ordered In0.4Ga0.6P (I-4m2, #119), (100) slab, 7.9 Å film
functional: DFT-PBEsol
ionization potential (IP): 5.19 eV

CaYPt4Sn2 (P-6m2, #187), (11-20) slab, 4.5 Å film
functional: r2SCAN+SOC
remark: doubtful: it includes the strain energy of another functional's geometry
γ_surf: 1.14 J/m²

VAu3 (P4/nmm), (110) surface, 8.8 Å film
functional: DFT-PBEsol
magnetization M: 0.21 μB/atom

Ta2Mo (P-3m1, #164), (11-20) slab, 9.1 Å film
functional: DFT-PBEsol
electronic density of states near the Fermi level (within about 0.2 eV): 0.962 states/eV per atom

AuCu3Sn2Bi2 (P3m1, #156), (11-20) slab, 6.4 Å film
functional: hybrid DFT (HSE06)
remark: doubtful: it includes the strain energy of another functional's geometry
γ_surf: 0.67 J/m²

Si6C5Ge (P-4m2, #115), neutral Li interstitial, 48-atom cell, from the pure elements
functional: DFT-PBEsol
remark: doubtful: a reported test of magnetic order or of stability may not show what is said of it
formation energy E_f: -0.05 eV

MgB4 (Pnma), Zn substituting for B (5-fold site), 1 in 32
functional: hybrid DFT (HSE06)
calculated maximum gap around the Fermi energy: 0.346 eV
calculated energy gap between occupied and unoccupied states: 0.000 eV

YInSe2 (R-3m)
functional: hybrid DFT (HSE06)
calculated maximum gap around the Fermi energy: 1.276 eV
calculated energy gap between occupied and unoccupied states: 1.276 eV

YScRhPd (Imm2, #44)
functional: DFT-PBEsol
V/N: 18.4 Å³ per atom

K3ScCl6 (R-3, #148), Pb-on-Sc substitution, 1 in 4
functional: DFT (LDA)
remark: doubtful: it includes the strain energy of another functional's geometry
substitutional energy: 6.30 eV

FeIr2Rh (Pmm2, #25), (110) slab, 8.7 Å film
functional: optB88-vdW
remark: not the ground state
electronic density of states near the Fermi level (within about 0.2 eV): 1.318 states/eV per atom
degree of spin polarisation around EF: -8.19 %
largest local magnetic moment (spin contribution): 2.829 μB

ordered W0.8Mo0.2 (I4/m, #87)
functional: r2SCAN+rVV10
electronic density of states near the Fermi level (within about 0.2 eV): 0.433 states/eV per atom